With DD-r2SCANH with spin-orbit coupling, we obtain for RaBaNH (R-3m) a theoretical E_g of 2.1 eV. Calculations on Hg₂(BF₄)F (Imm2) with rev-vdW-DF2 yield a theoretical E_g of 2.9 eV. Calculations on Nd₃AgSiSe₇ (P6₃) with HSE06 (remark: 4f levels left out) yield a theoretical E_g of 2.2 eV. With an optimally tuned hybrid with spin-orbit coupling, we obtain for NaY(O₂)₂ (Fddd) a theoretical E_g of 6.3 eV. Calculations on Ba₂BeSi₃ (Imm2) with r2SCAN+rVV10 yield a theoretical E_g of 0.0 eV. With HSE06, we obtain for Sr₃Ga₂TiO₈ (Pca2₁) a theoretical E_g of 4.2 eV. Calculations on Sr₄SiAs₄ (I4̄2m) (start: r²SCAN) with GW (G₀W₀@r2SCAN) yield a theoretical E_g of 1.7 eV. Calculations on Sc₂TcPd (P4/mmm) with r2SCAN yield a theoretical E_g of 0.0 eV.